DFT results

Ba2SrMg3O6 (space group C2) was studied in hybrid DFT (HSE06), where its average distance d_avg from Ba to the 4 nearest atoms equals 2.670 Å and its average distance d_avg from Sr to the 4 nearest atoms equals 2.544 Å.